First-principles data

compound & space group & system & method & E_f (5 nm NP, from slabs relaxed by MLIP, not DFT) [eV atom⁻¹] \\
\hline
palladium(IV) fluoride & I41md & - & r²SCAN, with faces that a learned potential relaxed and DFT didn't & -1.294 \\
AlSrGeH & P3m1 & face: (0 0 1) & r²SCAN, with faces that a learned potential relaxed and DFT didn't & -0.454 \\
Cd3Zn & P63/mmc & face: (0 0 1) & r²SCAN, with faces that a learned potential relaxed and DFT didn't & 0.171 \\